Calculations on the B–Ca complex (B$_{Ga}$–Ca$_{Ga}$) in GaN (gallium nitride) (charge 0, spin 1/2, about Cs symmetry, nucleus: Ga with 4 N at 1.95 Å, 3.46 Å from the atom with the most spin) with PBEsol on HSE06 geometries (remark: the isotropic part lacks core polarization) yield an isotropic ⁶⁹Ga hyperfine coupling a of -14.5 MHz and an axial ⁶⁹Ga hyperfine coupling b (A∥ = a + 2b) of 0.61 MHz.